## CuNi2Al3 (P4/mmm)
WC results
DOS near E_F (about ±0.2 eV): 0.318 states/eV per atom

## Ti3FeAl4 (P4/mmm), with the lattice vectors of Mn3FeAl4
DFT (r2SCAN) results
remark: doubtful: it relaxed to a cell whose proportions differ from the given one's by over 8%
DOS near E_F (about ±0.2 eV): 0.663 states/eV per atom

## ReRh2 (Cmcm)
DFT (LDA) results
DOS near E_F (about ±0.2 eV): 0.642 states/eV per atom

## Ti2Ru3Al (P4/mmm), +2.4% biaxial strain parallel to (001)
hybrid DFT (HSE06) results
DOS near E_F (about ±0.2 eV): 0.331 states/eV per atom
energy relative to the unstrained structure: 24.90 meV atom⁻¹
average in-plane stress (tensile positive): 11.23 GPa

## Pd5Sn (C2), with the lattice vectors of Ag5Sn
r2SCAN+SOC results
DOS near E_F (about ±0.2 eV): 0.705 states/eV per atom

## MgScCu4 (F-43m), under uniaxial strain of -2% in the [111] direction
LAK results
DOS near E_F (about ±0.2 eV): 0.482 states/eV per atom

## TiCd2 (P6/mmm)
optB86b-vdW+SOC results
DOS near E_F (about ±0.2 eV): 1.061 states/eV per atom
largest on-site spin moment: 0.003 μB

## Mg4LaY (F-43m), -4.5% biaxial strain in the (110) plane, other dimensions held
r2SCAN+rVV10 results
DOS near E_F (about ±0.2 eV): 0.844 states/eV per atom

## Zr3NiO (Cmcm), +2% biaxial strain parallel to (001)
DFT (r2SCAN) results
DOS near E_F (about ±0.2 eV): 0.711 states/eV per atom
energy relative to the unstrained structure: 11.90 meV atom⁻¹
average in-plane stress (tensile positive): 5.776 GPa

## Ru2Ni3Ag (P4/mmm), with the lattice vectors of Fe2Ni3Ag
MS1 results
DOS near E_F (about ±0.2 eV): 0.986 states/eV per atom

## NiCu3Mg2 (P-3m1), with the lattice vectors of NiCu3Al2
DFT-PBEsol results
DOS near E_F (about ±0.2 eV): 0.489 states/eV per atom

## YZrInGa (P4mm)
DFT-PBEsol results
DOS near E_F (about ±0.2 eV): 0.891 states/eV per atom
G_Hill: 41.36 GPa
polycrystalline Young's modulus (Hill): 106.9 GPa
elastic stiffness c11: 119.2 GPa
elastic stiffness c12: 58.08 GPa
elastic stiffness c13: 73.41 GPa

## Co2HfSi2 (I4/mmm), -3% biaxial strain parallel to (100)
DFT (LDA) results
DOS near E_F (about ±0.2 eV): 0.553 states/eV per atom

## HfMnRu2 (P4/mmm)
AM05 results
DOS near E_F (about ±0.2 eV): 0.536 states/eV per atom
mean Fermi speed: 4.282 10⁵ m/s
electron spin polarization in an energy window around E_F: 54.56 %
largest on-site spin moment: 3.199 μB

## YZn3 (Pm-3m)
DFT (LDA) results
DOS near E_F (about ±0.2 eV): 0.787 states/eV per atom
mean Fermi speed: 4.878 10⁵ m/s

## Pd2InTi (P4/mmm)
TPSS results
DOS near E_F (about ±0.2 eV): 0.606 states/eV per atom
mean Fermi speed: 3.333 10⁵ m/s